DFT results

compound	space group	case	method	result
Al5Co4Cu(1 1 0) surface	No. 123	8.0 Å thick	hybrid DFT (HSE06)	density of states N(E) averaged over approximately EF ± 0.2 eV 0.277 states/eV per atom
Ta8Zn(1 1 0) surface	No. 139	13.6 Å thick	vdW-DF2	density of states N(E) averaged over approximately EF ± 0.2 eV 0.980 states/eV per atom
Li2NiIn	F-43m	(110) surface, 10.8 Å film	DFT (r2SCAN)	density of states N(E) averaged over approximately EF ± 0.2 eV 0.453 states/eV per atom
Mn3Ni2(0 0 1) surface	No. 123	7.6 Å thick	hybrid DFT (HSE06)	density of states N(E) averaged over approximately EF ± 0.2 eV 0.390 states/eV per atom; spin polarization P close to the Fermi level -38.20 %; maximum atom-resolved spin moment 4.009 μ_B